First-principles data

formula, space group, system, method, remark, result
Al (aluminum), "Fm-3m, #225", "substitutional Ag on the Al site at the 1/2⟨110⟩ 60° dislocation, Burgers vector 1/2⟨110⟩, line along ⟨110⟩, glide plane (111), one defect per 8.5 Å of line", DFT (PBEsol), -, "nearest-neighbor distance of Ag in the bulk 2.84 Å; Lowdin charge of Ag, bulk 0.83 e"
Ag_i in amorphous Na2Si2O5, -, "charge +2, mean over cells' lowest sites", DFT (r2SCAN), this method missed its lab check; a learned potential made the glass, nearest-neighbor distance of Ag 2.05 Å